Calculated properties

C₂H₆Zn in P2₁/c, No. 14, at 4 gigapascals by r2SCAN+D3(BJ) (remark: without LO-TO splitting) -> top zone-centre optical mode 3157 cm-1
PbZnTe2 in R3m by PET-OMat-S+D3(BJ) (machine-learned potential) (remark: without LO-TO splitting) -> top zone-centre optical mode 201 cm-1
B2 AgSc in Pm-3m, +1% biaxial strain in the (001) plane, other dimensions held by PET-OMat-S (machine-learned potential) (remark: without LO-TO splitting) -> top zone-centre optical mode 152 cm-1
ordered Al₀.₅Ga₁.₅Si₂O₇ in P1, No. 1 by SevenNet-0 (machine-learned potential) (remark: without LO-TO splitting) -> top zone-centre optical mode 1053 cm-1
NaMgSb in P4/nmm, No. 129, uniaxially strained by -1% along [110] by DFT (PBEsol) (remark: without LO-TO splitting) -> top zone-centre optical mode 281 cm-1
LaReIn5 in P4/mmm by MACE-MPA-0 (machine-learned potential) (remark: without LO-TO splitting) -> top zone-centre optical mode 156 cm-1
ZrCoGe₂ in P4/nmm, No. 129 by DFT (PBEsol) (remark: without LO-TO splitting) -> top zone-centre optical mode 312 cm-1
RhNi₆Cu₅ in Immm, No. 71 by SevenNet-l3i5 (machine-learned potential) (remark: without LO-TO splitting) -> top zone-centre optical mode 272 cm-1
Y₃Al₃Ta₂O₁₄ in C2, No. 5 by MACE-MPA-0 (machine-learned potential) (remark: without LO-TO splitting) -> top zone-centre optical mode 870 cm-1
CsInCdCl6 in P312 by DFT-LDA (remark: without LO-TO splitting) -> top zone-centre optical mode 278 cm-1
Ba₂Ag₄Sn₃Bi in P-4m2, No. 115 by PET-OMAD-S (machine-learned potential) (remark: without LO-TO splitting) -> top zone-centre optical mode 157 cm-1
Pd7AlGe2 in I4/mmm by PET-OMat-S (machine-learned potential) (remark: without LO-TO splitting) -> top zone-centre optical mode 235 cm-1
CsLiHgTe₂ in I-4m2, No. 119 by AM05 (remark: without LO-TO splitting) -> top zone-centre optical mode 282 cm-1
Ni₅In₂Pb in I4/mmm, No. 139 by PET-OMat-S (machine-learned potential) (remark: without LO-TO splitting) -> top zone-centre optical mode 233 cm-1
SnSb₂Se₂Te₂ in I-4m2, No. 119 by PET-OMat-S (machine-learned potential) (remark: without LO-TO splitting) -> top zone-centre optical mode 145 cm-1
Cd₅BeS₅Se in Cm, No. 8 by PET-OMat-S+D3(BJ) (machine-learned potential) (remark: without LO-TO splitting) -> top zone-centre optical mode 519 cm-1
ZnMg₅Se₄Te₂ in P3m1, No. 156 by PET-OMat-S (machine-learned potential) (remark: without LO-TO splitting) -> top zone-centre optical mode 313 cm-1
RhCu₂Al₄ in C2/m, No. 12 by PET-OMat-S (machine-learned potential) (remark: without LO-TO splitting) -> top zone-centre optical mode 391 cm-1
CdN₄H₈Cl₂ in C2/m, No. 12 by PET-OMat-S+D3(BJ) (machine-learned potential) (remark: without LO-TO splitting) -> top zone-centre optical mode 3376 cm-1
KAgGaBO₄ in I-4, No. 82 by SevenNet-l3i5 (machine-learned potential) (remark: without LO-TO splitting) -> top zone-centre optical mode 843 cm-1
Lu₂Pt₃Pd₃ in Pmmm, No. 47 by SevenNet-l3i5 (machine-learned potential) (remark: without LO-TO splitting) -> top zone-centre optical mode 187 cm-1
AuPd₅Sn₆ in P-3m1, No. 164 by PET-OMat-S (machine-learned potential) (remark: without LO-TO splitting) -> top zone-centre optical mode 196 cm-1
HfPtIn₅ in P4/mmm, No. 123 by HSE06 hybrid DFT (remark: without LO-TO splitting) -> top zone-centre optical mode 170 cm-1
HfSnSi₂O₈ in I-4m2, No. 119 by DFT (PBEsol) (remark: without LO-TO splitting) -> top zone-centre optical mode 999 cm-1
TaMnPd6 in P4/mmm by DFT (PBEsol) (remark: without LO-TO splitting) -> top zone-centre optical mode 221 cm-1
CsNaBi2Ti4O12 in Amm2 by SevenNet-0 (machine-learned potential) (remark: without LO-TO splitting) -> top zone-centre optical mode 835 cm-1
La₃YIn₄ in P4/mmm, No. 123 by MACE-MPA-0 (machine-learned potential) (remark: without LO-TO splitting) -> top zone-centre optical mode 124 cm-1
Ge₆SSeTe₄ in Cm, No. 8 by DFT (PBEsol) (remark: without LO-TO splitting) -> top zone-centre optical mode 263 cm-1
TiPdZn₆ in C2/m, No. 12 by PET-OMAD-S (machine-learned potential) (remark: without LO-TO splitting) -> top zone-centre optical mode 259 cm-1
Na₃NbS₂Se₂ in Cmm2, No. 35 by DFT (PBEsol) (remark: without LO-TO splitting) -> top zone-centre optical mode 440 cm-1
Zr3CrSe6 in R-3 by PET-OMat-S (machine-learned potential) (remark: without LO-TO splitting) -> top zone-centre optical mode 255 cm-1
MgTaBi in P4/nmm, No. 129 by PET-OMat-S (machine-learned potential) (remark: without LO-TO splitting) -> top zone-centre optical mode 236 cm-1